Computed values

WSeS (P31c) was studied in optB86b-vdW, where its density equals 8.13 g/cm³ and its energy above competing phases equals 20 meV/atom.

A (0001) slab of rhombohedral FrNb₃O₆ (R3̄, rhombohedral) was studied in r2SCAN+rVV10, where its surface energy equals 0.40 J/m².

Nd2CoNiSi2 (P-4m2) was studied in r2SCAN+rVV10 (remark: 4f moments left out), where its largest atomic moment equals 1.28 μB, its magnetisation equals 0.16 T, its size of the spin polarisation at Fermi level equals 53 % and its lead of parallel spins over the best other order equals 5 meV per magnetic atom.

Within HSE06, Ti3B8O6N8 (P-3) is found to have a theoretical band gap of 0.96 eV.

monoclinic Pb₇TcS₂₄ (Cm, monoclinic) was studied in r2SCAN+rVV10, where its density equals 4.75 g/cm³, its energy above competing phases equals 139 meV/atom and its cohesive energy equals 3.40 eV/atom.

Within r²SCAN, orthorhombic Zr₄Mn₅Ni₃ (Amm2, orthorhombic) is found to have a density of 7.31 g/cm³, an energy above competing phases of 42 meV/atom, a cohesive energy of 4.64 eV/atom and a states at Fermi level of 0.76 per eV per atom.

Within r²SCAN, post-perovskite calcium iridate is found to have an elongation of the equilibrium shape of 1.12, a flatness of the equilibrium shape of 1.1, a mean surface energy of the equilibrium shape of 1.38 J/m² and a formation energy of a 5 nm particle of -1.767 eV per atom.

Within r2SCAN+rVV10, monoclinic Sr₂CdS₃ (P2/m, monoclinic) is found to have a volume of 26.6 Å³ per atom.

Within r²SCAN, monoclinic Mo₁₀As₇ (Pm, monoclinic) is found to have a density of 8.35 g/cm³, an energy above competing phases of 149 meV/atom, a cohesive energy of 4.63 eV/atom and a states at Fermi level of 0.58 per eV per atom.

Within r²SCAN, a (100) slab of cubic ruthenium arsenide (Pm3̄m, cubic) is found to have a surface energy of 0.78 J/m².

A (111) slab of monoclinic ScMoGaGe₃ (C2, monoclinic) was studied in r²SCAN, where its surface energy equals 1.14 J/m².

Within HSE06, monoclinic Ge₂NbOF₇ (Pc, monoclinic) is found to have a theoretical least direct gap of 4.47 eV and a theoretical band gap with spin-orbit coupling of 4.45 eV.

orthorhombic Pd₄AgHg₃ (Cmmm, orthorhombic) was studied in r²SCAN, where its shear modulus equals 39 GPa and its Young's modulus equals 107 GPa.

monoclinic ordered Cu₃PSe₂.₅S₁.₅ (Pm, monoclinic) was studied in r²SCAN, where its bulk modulus equals 77 GPa.

Within r²SCAN, cubic AcRhGe₃ (Pm3̄n, cubic) is found to have a volume of 20.4 Å³ per atom.

A (302) slab of triclinic MgMo₉Zn₇Al₁₈Ge (P1, triclinic) was studied in r²SCAN, where its surface energy equals 1.74 J/m².

Within r2SCAN+rVV10, a (112) slab of tetragonal Cs₂AgYBr₄Cl₂ (I4/mmm, tetragonal) is found to have a surface energy of 0.29 J/m².

A dilute Sn solute in FeSi (Pm-3m) was studied in r²SCAN, where its heat of solution of Sn on Si's site equals 3.05 eV, its heat of solution of Sn on Si's site at saturation equals 3.05 eV and its change of volume by one atom of Sn on Si's site equals 9.9 Å³.

Cd on In's site in TlInS2 (C2/c) was studied in the study of a defect (r2SCAN+rVV10, against HSE06's band edges), where its defect's formation energy in mid-gap, under the growth that favours it equals 0.15 eV.

Within r²SCAN, cubic SmAg₂In (Fm3̄m, cubic) is found to have a shear modulus of 27 GPa and a Young's modulus of 73 GPa.

monoclinic Be₄PoSe₃ (Pm, monoclinic) was studied in r2SCAN+rVV10, where its energy of formation equals -0.69 eV per atom.

Within PBEsol, triclinic Sr₁₅LaAcHf₁₅O₄₈ (P1, triclinic) (compare: mixture) is found to have a band gap in PBEsol of 3.91 eV.

cubic MgRhSb (F4̄3m, cubic) was studied in r2SCAN+rVV10, where its bulk modulus equals 111 GPa.

Within r²SCAN, cubic Cs₂BaMgH₆ (Fm3̄m, cubic) is found to have an electronic permittivity by r2SCAN of 3.50.